Computed values

We ran WC on CrRu4V3 [Im-3m, No. 229] and found that its net spin moment is 0.39 μ_B/atom.

When Ca2BiSb2 [Immm] is calculated with TM, the N(E) within ~0.2 eV of E_F is 0.402 states/eV per atom.

When zinc-blende cadmium(II) selenide [F-43m, No. 216] (under uniaxial strain of +2% in the [110] direction) is calculated with WC, the energy difference ΔE with respect to the unstrained lattice is 1.491 meV atom⁻¹ and the stress along the uniaxial loading direction (positive for tension) is 0.863 GPa.

We ran DD-r²SCANH on TiSi3C4 [Pmm2] and found that its calculated minimum direct energy gap is 2.406 eV.

When SiTiZr [I4/mmm, No. 139] is calculated with SCAN (remark: doubtful: it includes the strain energy of another functional's geometry), the formation energy is -0.80 eV per atom.

When Pb2AlTaO6 [Pmm2] is calculated with PBEsol, the calculated minimum direct energy gap is 1.485 eV.

When KLi2F3 [Immm] (-1.6% biaxial strain in the (010) plane) is calculated with SCAN+rVV10, the calculated energy band gap is 8.11 eV.

We ran mBJ on MgY2HfO6 [R-3] and found that its calculated energy band gap is 6.29 eV.